Computed values

rev-vdW-DF2//r2SCAN+rVV10 predicts that a neutral Te atom on Ge's site in Cl-terminated Ge(001)-(2×1) (A = 1.28 nm² per surface cell) (remark: r2SCAN+rVV10 missed its lab check) has a segregation energy from the ninth atomic layer to the top atomic layer, with that site's Cl gone to the gas as ½ Cl2 (negative if favourable) of -0.24 eV.